First-principles data

Q: What does r2SCAN+rVV10//rev-vdW-DF2 give for the step Mo(acac)3* → Mo(acac)2* + acac* on the (110) face of molybdenum precovered by 3.4 C₂H₅ adsorbates per nm² (1.75 nm² cell, acac: acetylacetonate) (remark: the same calculation in rev-vdW-DF2 missed its lab check on clean surfaces' barriers)?
A: The barrier height from the adsorbed reactant to the transition state is 0.30 eV and the energy of the activated complex relative to the reactant in the gas phase is -3.75 eV.